hexagonal close-packed elemental ruthenium, titanium substitutional by PBEsol (remark: this method missed its lab check) -> V$_{rel}$ 1.6 Å3, formation energy sensitivity to equibiaxial tensile strain in the (001) plane, ∂E$_{form}$/∂ε -30 meV/%, formation energy change per unit tensile strain under [100] uniaxial stress -11 meV/%
nickel monosilicide (Pnma), iron at the nickel position by r2SCAN -> relaxation volume in a 192-site supercell -0.8 Å3, d$_{min}$(defect–Si) 2.23 angstrom, net atomic charge of the Fe defect atom from Bader analysis -0.46 e